Simulation summary

Ba3GeO5 (No. 215) by HSE12 -> K_0 78 GPa
Ca4Sn2Se5S (No. 5) by DFT (PBEsol) -> K_0 54 GPa
CrSi (P213) by DFT (PBEsol) -> K_0 222 GPa
GaAlP2 (P2/m) by DFT (PBEsol) -> K_0 78 GPa